## an O vacancy with added H near the interface of amorphous Al2O3 on amorphous InGaZn4O7, 0.1 Å into the amorphous Al2O3 from interface 1
hybrid DFT (HSE06) results
remark: one site in one model; the passivant doesn't stay bonded at the defect; its depth differs with its charge; this method missed its lab check
isotropic 67Zn hyperfine parameter at the most spin-polarized atom in charge state +2: 392.0 MHz